First-principles data

Ta6FeAlGa (P-6, no. 174), uniaxial strain ∥ [0001]: +0.5%
functional: PBEsol+DMFT
maximum long-time d-shell magnetic moment in the paramagnetic phase: 0.143 μ_B
max. d-shell μ_inst: 1.726 μ_B
quasi-particle mass in units of the bare band mass: 1.050

TiNi2Pt (P4/mmm, no. 123), under biaxial strain of +3% in the (001) plane
functional: LDA
remark: doubtful: the average over energy may be far from the value at the Fermi level itself, and can even change the other way
average DOS within approximately ±0.2 eV of the Fermi level: 0.648 states/eV per atom

GeH8 (I-4m2, no. 119), pressure: 1 GPa
functional: vdW-DF
theoretical electronic band gap: 6.5 eV

Sn5S2SeTe2 (R-3m)
functional: HSE06
theoretical electronic band gap: 0.0 eV

Pd4PtS (C2/m)
functional: AM05
average DOS within approximately ±0.2 eV of the Fermi level: 0.834 states/eV per atom

Ta3Nb2Fe (Cmmm, no. 65), FM state
functional: HISS
average DOS within approximately ±0.4 eV of the Fermi level: 0.771 states/eV per atom
spin polarization near the Fermi level: 12.97 %
max. atomic spin moment m_s: 2.928 μ_B

Rb2TaNbO6 (Imm2, no. 44)
functional: mBEEF
theoretical minimum vertical band gap: 2.870 eV

RbPbGeO3F (P-6m2), on the lattice of CsPbGeO3F
functional: r²SCAN
theoretical minimum vertical band gap: 3.662 eV

CdAl4Sb4Se (R3m), +1.2% uniaxial strain along [11-20]
functional: PBEsol
theoretical electronic band gap: 0.7 eV

CsLaSeTe (R3m, no. 160)
functional: LDA
theoretical electronic band gap: 1.6 eV

Cs2AgBr7 (I4/mmm, no. 139)
functional: r²SCAN
atomic volume: 37 Å^3/atom

TaNbWMo (P-43m)
functional: rev-vdW-DF2
average DOS within approximately ±0.4 eV of the Fermi level: 0.721 states/eV per atom